crystal, symmetry, case, expt., method, remark, result
K4ZnMnV4O14, P-4, -, -, Slack's formula on r2SCAN+U's elastic constants, -, Slack-model lattice thermal conductivity κ_L at 300 K 0.9 W/(m K)
PtZn2Si, No. 141, -, -, r2SCANh, -, formation energy -0.1 eV atom⁻¹
RbRh5S8, No. 12, "temperature: 600, bands: hse06, carriers: holes, doping: 19", -, "strained cells' levels (r2SCAN, without spin-orbit coupling)", -, valence-band deformation potential 1.1 eV
RuAsSe, No. 14, -, -, hybrid DFT (HSE06), -, calculated VBM–CBM gap 1.2 eV
CaPr2YZn2(0 0 1), No. 123, -, -, DFT (r2SCAN), -, specific surface energy 0.6 J/m²
CuCo4InSe8, No. 216, -, -, "r2SCAN, of the electrons alone, at long wavelengths", -, refractive index anisotropy (Δn) 0.000; refractive index (RI) 4.113
Ta2VN5, No. 63, -, -, DFT (r2SCAN), -, mass density 8.22 g/cm^3; formation energy with respect to competing phases 171 meV per atom; cohesive energy per atom 6.58 eV atom⁻¹
Zn5Te4S, Imm2, (010) surface, -, r2SCAN+rVV10, -, specific surface energy 0.4 J/m²
Cr2TiV2O10, No. 14, -, -, r2SCAN+U, -, net spin moment 0.2 μ_B/atom
AlNb3O6, No. 182, -, -, hybrid DFT (HSE06), -, average volume per atom 11 Å3/atom
SrGeO3, Pm-3m, "temperature: 300, bands: hse06, carriers: electrons, doping: 19", -, phonons at Γ and the response to a field (r2SCAN), -, static dielectric constant ε_s (AMSET input) 20.4; effective polar phonon frequency in energy units 71 meV
Al2Mo3O12, No. 148, -, -, DFT (r2SCAN), -, calculated direct band gap 4.27 eV
Zr3Ru2CuIn3(30-31), No. 189, -, -, DFT (r2SCAN), -, specific surface energy 1.6 J/m²
Ag2MgSnTe4, I-4, "temperature: 900, bands: hse06, carriers: electrons, doping: 19", -, r2SCAN's bands fitted to HSE06's (with spin-orbit coupling), -, SOC-included HSE06 gap of the input bands 0.90 eV
As4S5, No. 11, -, "density = 3.41 g/cm³ (uzonite, from X-ray cell)", r2SCAN+rVV10, -, mass density 3.36 g/cm^3; formation energy with respect to competing phases 9 meV per atom; cohesive energy per atom 3.23 eV atom⁻¹
Li6Os8Ir7, No. 166, spin-paired calculation, -, DFT (r2SCAN), -, mass density 16.72 g/cm^3; cohesive energy per atom 6.04 eV atom⁻¹; DOS at the Fermi level 0.675 per eV per atom
Cd2InAsS2, No. 44, -, -, G0W0 with spin-orbit coupling, -, calculated VBM–CBM gap 1.3 eV
K2SnTe5, No. 140, -, "density = 5.02 g/cm³ (tetragonal, X-ray density)", DFT (r2SCAN), -, mass density 4.84 g/cm^3; formation energy with respect to competing phases -9 meV per atom; cohesive energy per atom 2.69 eV atom⁻¹
CaSi2B2O8, P-3, -, -, hybrid DFT (HSE06), -, calculated VBM–CBM gap 8.0 eV
ordered Ta0.5Nb0.5Te3, No. 38, -, -, r2SCAN+rVV10, -, mass density 8.04 g/cm^3; formation energy with respect to competing phases 20 meV per atom; cohesive energy per atom 4.15 eV atom⁻¹; DOS at the Fermi level 0.42 per eV per atom
Hf2TiPt3Zn3, Cmcm, -, -, DFT (r2SCAN), -, shear modulus of elasticity 58 GPa
In4Al2S9, No. 185, carriers: electrons, -, "HSE06 with spin-orbit coupling where it matters, over all directions", -, effective mass of electrons 0.67 m₀
TlBaCu4Se4, No. 65, -, -, DFT (r2SCAN), -, net spin moment 0.0 μ_B/atom
Al2CrTi2O8, Pc, -, -, r2SCAN+U, -, mass density 4.40 g/cm^3; formation energy with respect to competing phases 58 meV per atom
Pb2GeO6, No. 136, -, -, DFT (r2SCAN), -, mass density 8.71 g/cm^3; formation energy with respect to competing phases 62 meV per atom; cohesive energy per atom 4.15 eV atom⁻¹
HgFe2O4, No. 227, "temperature: 300, grain: 50", -, "Boltzmann equation in PET-OMat, on a structure that the potential relaxed and DFT didn't", without scattering by spins, "κ_L along b at 300 K (BTE, MLIP) 3.25 W/(m K); lattice thermal conductivity κ_L in the c direction at 300 K from the phonon BTE with a machine learning interatomic potential 3.25 W/(m K); average lattice thermal conductivity at 300 K for a grain size of 50 nm (BTE, machine-learning potential) 2.56 W/(m K)"
Al2GeSe4, No. 5, -, -, r2SCAN+rVV10, -, shear modulus of elasticity 14 GPa; Young's modulus 38 GPa
Mg2NiO3, No. 71, "temperature: 300, grain: 20", -, "Boltzmann equation in PET-OMat, on a structure that the potential relaxed and DFT didn't", -, "off-diagonal share of the lattice thermal conductivity at 300 K in an MLIP-based BTE calculation 2.03 %; four-phonon scattering fraction for heat-carrying phonons at 300 K (BTE, MLIP) 7.0 %; phonon mean free path at which the normalized cumulative κ_L reaches 0.5 (BTE with an MLFF, T = 300 K) 112.8 nm; BTE-calculated a-axis lattice thermal conductivity κ_L at T = 300 K using a machine learning potential (MLP) 26.65 W/(m K); κ_L along b at 300 K (BTE, MLIP) 22.55 W/(m K); lattice thermal conductivity κ_L in the c direction at 300 K from the phonon BTE with a machine learning interatomic potential 25.25 W/(m K)"
HfOs, Pm-3m, spin-orbit: if heavy, -, "the bands' velocities (r2SCAN, with PBEsol's spin-orbit correction)", -, r2SCAN plasma frequency 3.71 eV
Te8S, C2, "temperature: 300, bands: hse06, carriers: holes, doping: 19", -, perturbation theory (r2SCAN), -, high-frequency dielectric constant ε_∞ used in the AMSET calculation 25.9
B2AsP, No. 115, -, -, DFT (r2SCAN), -, average volume per atom 13 Å3/atom
TlTiVO5, No. 62, -, -, r2SCAN+U, -, net spin moment 0.0 μ_B/atom